1. gaseous CH2=CMeCOOMe⁺, doublet, cation of: methyl methacrylate: ωB97X-D3(BJ) minimum bond length d_min(C–H) 1.094 Å, maximum C–H bond length 1.106 Å, minimum bond length d_min(C–O) 1.219 Å, maximum C–O bond length 1.468 Å, shortest carbon–carbon bond length 1.387 Å, longest C–C bond distance 1.496 Å
2. gaseous Me2O⁺, doublet, cation of: dimethyl ether: ωB97X-D3(BJ) minimum bond length d_min(C–H) 1.088 Å, maximum C–H bond length 1.103 Å, bond length r(C-O) 1.407 Å
3. gaseous allyl, name: allyl radical: ωB97X-D3(BJ) minimum bond length d_min(C–H) 1.083 Å, maximum C–H bond length 1.088 Å, C–C bond distance 1.381 Å
4. gaseous CH2NMe2⁺, singlet, cation of: dimethylaminomethyl radical: ωB97X-D3(BJ) minimum bond length d_min(C–H) 1.085 Å, maximum C–H bond length 1.090 Å, minimum bond length d_min(C–N) 1.270 Å, maximum C–N bond length 1.474 Å
5. gaseous Me2C=CH2⁺, doublet, cation of: isobutene: ωB97X-D3(BJ) minimum bond length d_min(C–H) 1.085 Å, maximum C–H bond length 1.106 Å, shortest carbon–carbon bond length 1.418 Å, longest C–C bond distance 1.468 Å
6. gaseous AcOH⁺, doublet, cation of: acetic acid: ωB97X-D3(BJ) minimum bond length d_min(C–H) 1.090 Å, maximum C–H bond length 1.095 Å, d(C–C) 1.490 Å, minimum bond length d_min(C–O) 1.255 Å, maximum C–O bond length 1.282 Å, bond length r(O-H) 0.978 Å
7. gaseous C5Me5, name: pentamethylcyclopentadienyl radical: ωB97X-D3(BJ) minimum bond length d_min(C–H) 1.099 Å, maximum C–H bond length 1.104 Å, shortest carbon–carbon bond length 1.370 Å, longest C–C bond distance 1.504 Å
8. gaseous MeN=CH2⁺, doublet, cation of: N-methylmethanimine: ωB97X-D3(BJ) minimum bond length d_min(C–H) 1.091 Å, maximum C–H bond length 1.102 Å, minimum bond length d_min(C–N) 1.232 Å, maximum C–N bond length 1.417 Å
9. gaseous SiH3CH2SiH2Me⁺, doublet, cation of: 1,3-disilabutane: ωB97X-D3(BJ) minimum bond length d_min(C–H) 1.099 Å, maximum C–H bond length 1.108 Å, minimum bond length d_min(C–Si) 1.864 Å, maximum C–Si bond length 1.987 Å, minimum bond length d_min(Si–H) 1.471 Å, maximum Si–H bond length 1.490 Å
10. gaseous C2H5Br⁺, doublet, cation of: bromoethane: ωB97X-D3(BJ) minimum bond length d_min(C–H) 1.088 Å, maximum C–H bond length 1.097 Å, d(C–C) 1.533 Å, bond length r(C-Br) 1.955 Å
11. gaseous iPrOH, name: isopropanol: ωB97X-D3(BJ) minimum bond length d_min(C–H) 1.092 Å, maximum C–H bond length 1.100 Å, shortest carbon–carbon bond length 1.518 Å, longest C–C bond distance 1.523 Å, bond length r(C-O) 1.428 Å, bond length r(O-H) 0.961 Å
12. gaseous dmbd, name: 2,3-dimethyl-1,3-butadiene: ωB97X-D3(BJ) minimum bond length d_min(C–H) 1.092 Å, maximum C–H bond length 1.102 Å, shortest carbon–carbon bond length 1.342 Å, longest C–C bond distance 1.510 Å
13. gaseous MeSH⁺, doublet, cation of: methanethiol: ωB97X-D3(BJ) minimum bond length d_min(C–H) 1.089 Å, maximum C–H bond length 1.097 Å, carbon–sulfur distance 1.768 Å, bond length r(S-H) 1.353 Å